First-principles data

WMoNbSSe5 [No. 8] was studied in DFT-LDA (remark: doubtful: it includes the strain energy of another functional's geometry), where its energy of mixing ΔE_mix (reference states: NbMo2SSe5 and NbW2SSe5, both in space group Cm) equals -1.989 meV atom⁻¹.